DFT-r2SCAN run on Ti diffusing along the Σ11 (332)[11̄0] STGB of fcc Al (remark: this method missed its lab check; may depend on the cell's width) finished: E_m(Ti_i) along [11̄0], interstitial or interstitialcy = 1.18 eV